Calculated properties

When a neutral Zr-on-Bi antisite in Zr₂BiO₂ in No. 139 (25-atom cell) is calculated with r2SCAN (remark: doubtful: the result may have an error that comes from the set-up or the analysis), the mean outward shift of the defect site's first shell of neighbours is 0.000 Å.